First-principles data

Compound & Space group & Case & Theory & Result \\
\hline
ordered Sn$_{0.5}$Si$_{6.5}$Pb & P-42m, tetragonal & - & DFT (r2SCAN) & shear modulus (Hill average) 52.12 GPa; Young's modulus (Hill average) 128.0 GPa; elastic constant C11 130.5 GPa; elastic constant C12 52.78 GPa; elastic constant C13 51.94 GPa; elastic constant C33 132.3 GPa \\
Li$_{2}$RaGeSe$_{4}$ & I-42m, tetragonal & - & DFT (PBEsol) & shear modulus (Hill average) 17.09 GPa; Young's modulus (Hill average) 44.24 GPa; elastic constant C11 61.87 GPa; elastic constant C12 31.05 GPa; elastic constant C13 24.48 GPa \\
HfZrS$_{3}$Se & Pm, monoclinic & - & r2SCAN+D3(BJ) & shear modulus (Hill average) 25.66 GPa; Young's modulus (Hill average) 62.55 GPa; Poisson's ratio (Hill average) 0.219 \\
Sc$_{3}$As$_{2}$Se & C2/m, monoclinic & C2/m order & MACE-MPA-0 (machine-learned potential) & shear modulus (Hill average) 56.47 GPa; Young's modulus (Hill average) 135.9 GPa; highest zone-centre vibration of the computed cell 231.9 cm⁻¹; energy relative to the Immm order 0.821 meV/atom; Poisson's ratio (Hill average) 0.204; longitudinal speed of sound in a polycrystal 5.572 km/s \\
Ir$_{3}$AgCu$_{2}$Al$_{2}$ & Pmmm, orthorhombic & - & MACE-MPA-0 (machine-learned potential) & shear modulus (Hill average) 73.69 GPa; Young's modulus (Hill average) 197.3 GPa; Poisson's ratio (Hill average) 0.339; longitudinal speed of sound in a polycrystal 4.815 km/s; transverse speed of sound in a polycrystal 2.379 km/s; elastic Debye temperature 331.5 K \\
FePd$_{6}$Ru & P4/mmm, tetragonal & - & MACE-MPA-0 (machine-learned potential) & shear modulus (Hill average) 79.40 GPa; Young's modulus (Hill average) 207.5 GPa; elastic constant C11 239.2 GPa; elastic constant C12 152.4 GPa; elastic constant C13 145.8 GPa; elastic constant C33 246.2 GPa \\
B$_{7}$As$_{3}$Bi$_{4}$ & R3m, rhombohedral & - & PET-OMAD-S (machine-learned potential) & shear modulus (Hill average) 64.64 GPa; Young's modulus (Hill average) 158.8 GPa; elastic constant C11 190.8 GPa; elastic constant C12 54.73 GPa; elastic constant C13 40.53 GPa; elastic constant C33 223.5 GPa \\
Sr2CN2F2 & P-3m1 & - & PET-MAD-S 1.6 (machine-learned potential) & shear modulus (Hill average) 14.60 GPa; Young's modulus (Hill average) 40.92 GPa; elastic constant C11 102.5 GPa; elastic constant C12 43.20 GPa; elastic constant C13 52.06 GPa; elastic constant C33 127.1 GPa \\